DFT results

Calculations on ullmannite-type IrSbSe in P2₁3 with DFT-HSE06 yield a computed band gap of 1.9 eV. With PET-OMat-S (machine-learned potential), we obtain for Al₃PSb₂ in I4̄m2 (at 3 GPa) an isotropic average of the lattice thermal conductivity tensor at 300 K of 21.76 W m-1 K-1, a κ_ph(300 K) perpendicular to the c axis of 24.31 W m-1 K-1 and an isotopically pure lattice thermal conductivity κ_pure at 300 K, averaged over x, y and z of 22.02 W m-1 K-1. Calculations on AlO (aluminum monoxide) in Immm with DFT-r2SCAN yield a computed smallest direct gap of 2.512 eV. With DFT-r2SCAN, we obtain for RhNiHg₂ in P4/mmm (remark: without LO-TO splitting) a highest Γ-point phonon frequency of 195 1/cm.